Simulation summary

Formula & Space group & System & Method & Calculated direct band gap [eV] \\
\hline
Cs3RbBr4 & Cmmm & +3% uniaxial strain along [001], other dimensions held & DFT-HSE06 & 5.348 \\